How well do first-principles methods describe Ca5P3O12F (P63/m)?

Lattice thermal conductivity at 300 K. Calculations give 1.37 W/(m K) with Boltzmann equation in PET-MAD, on a structure that the potential relaxed and DFT didn't, by the Boltzmann equation in a learned potential. Experiment gives 2 W/(m K) (thermal conductivity, fluorapatite).